First-principles data

According to r2SCAN+rVV10, a surface N atom (bonded to 3 Al, and to Al of the adsorbate; level with the adsorbate-free surface's top heavy atom) beside reacted AlMe2(OiPr) (split into C4H10AlO (on Al and N) and CH3 (on Al)) on bare, unpassivated (10-10) AlN (coverage 0.59 per nm²) (remark: other products may be lower) has a shortest N–Al bond length of 1.87 Å, a longest N–Al bond length of 1.92 Å and a length of the N-Al bond to the adsorbed species of 1.89 Å.

According to BEEF-vdW + harmonic transition-state theory on rescaled rev-vdW-DF2 geometries and vibrations, the outward O diffusion step at the RuAl(110) surface terminated by Al and Ru (the most weakly bound atom of an adsorbed layer of 5.3 O atoms/nm² (4 per cell), with the others left on the surface, from its most stable site up to 2.15 Å deep to that on the surface) (remark: not checked against measurements) has a common logarithm of the first-order rate constant (s⁻¹) at 200 °C of 12.4, a common logarithm of the first-order rate constant (s⁻¹) at 300 °C of 12.5 and a common logarithm of the first-order rate constant (s⁻¹) at 400 °C of 12.5.